First-principles data

The (10-10) face of Mg3Y4Bi (R-3m, #166) (7.7 Å thin film) was studied in DFT-HSE06, where its calculated bandgap equals 0.00 eV.
Ru8PbB9 (Cc, #9) (middle dopant pair) was studied in DFT-HSE06 (remark: doubtful: it includes the strain energy of another functional's geometry), where its binding energy Eb of the defect pair (negative for attraction) equals 0.139 eV.
Iron replacing tin in tin(IV) sulfide (SnS2) (I41/amd, #141) (on 1 of 8 sublattice sites) was studied in DFT-r2SCAN, where its total spin moment ms of the cell equals 1.999 Bohr magnetons and its maximum local spin moment equals 2.141 Bohr magnetons.
The (100) face of CsRbTlSb (Imm2, #44) (9.2 Å thin film) was studied in HISS, where its calculated direct gap Eg,dir equals 0.859 eV.
A neutral vacant iron site (next to 1 Co, 4 Fe and 3 Ni) in Fe6CoNi (R-3m, #166) (32-atom supercell) was studied in r2SCAN+rVV10, where its density of states N(E) averaged over approximately EF ± 0.4 eV equals 0.505 states/eV per atom, its spin polarisation of the electronic states near the Fermi level equals -47.33 %, its total spin moment ms of the cell equals 73.86 Bohr magnetons and its maximum local spin moment equals 3.057 Bohr magnetons.
Rhodium replacing silicon in tetragonal diplatinum silicide (on 1 of 8 sublattice sites) was studied in DFT-HSE06 (remark: doubtful: it includes the strain energy of another functional's geometry), where its ΔE_sub equals 4.06 eV.
A neutral vacant silicon site (3-fold site) in LaPtSi2 (Cmcm, #63) (32 atoms per supercell, pure elements as reference) was studied in PET-OMAD-S (machine-learned potential), where its defect formation energy equals 1.18 eV.
Cu4Sn3Bi (Pmm2, #25) was studied in MACE-MPA-0 (machine-learned potential), where its G_Hill equals 21.78 GPa, its E_VRH equals 58.87 GPa, its polycrystalline Poisson's ratio ν (Hill average) equals 0.351, its polycrystalline longitudinal elastic wave velocity vl equals 3.345 km/s, its transverse elastic wave velocity in the polycrystal equals 1.601 km/s and its ΘD (elastic) equals 197.4 K.
The (001) face of MgScZr (P4/nmm, #129) (13.4 Å thin film) was studied in DFT-PBEsol, where its density of states N(E) averaged over approximately EF ± 0.2 eV equals 1.149 states/eV per atom.
Neutral interstitial platinum in TiSn2PtS8 (P2/m, #10) (24-atom supercell) was studied in DFT (LDA) (remark: doubtful: it relaxed to a cell whose proportions differ from the given one's by over 8%), where its density of states N(E) averaged over approximately EF ± 0.4 eV equals 0.197 states/eV per atom.
Within TASK, a neutral Ga vacancy (site 3 of 3) in Ga3AlN4 (R3m) (32-atom cell) is found to have a total spin moment ms of the cell of 3.002 Bohr magnetons and a maximum local spin moment of 0.620 Bohr magnetons.
A neutral S vacancy (next to 4 Sc) in Sc5CuS8 (F-43m) (28-atom cell) was studied in DFT-PBEsol (remark: doubtful), where its total spin moment ms of the cell equals 0.106 Bohr magnetons and its maximum local spin moment equals 0.017 Bohr magnetons.